Within transition-state theory on RPBE with PBEsol's prefactor, a single Ge adatom on W(211) (remark: the same calculation in r2SCAN+rVV10 missed its lab check on barriers) is found to have a single-path hopping rate in the second most favourable direction at 25 °C of 5.6e-11 s⁻¹, a single-path hopping rate in the second most favourable direction at 100 °C of 2e-06 s⁻¹, a single-path hopping rate in the second most favourable direction at 250 °C of 0.32 s⁻¹ and a single-path hopping rate in the second most favourable direction at 400 °C of 250 s⁻¹.